Task: estimate the r2SCAN+rVV10 result for a Ge atom (bonded to 4 F, and to O of the surface) of intact adsorbed GeF4 on hydroxylated α-Al2O3(0001) termination with 15.3 μ-OH/nm² (coverage 0.73 per nm²).
Answer: shortest bond length Ge-F 1.74 Å, longest bond length Ge-F 1.79 Å, bond length Ge-O (to the surface) 1.83 Å and height above the adsorbate-free surface's top heavy atom 2.0 Å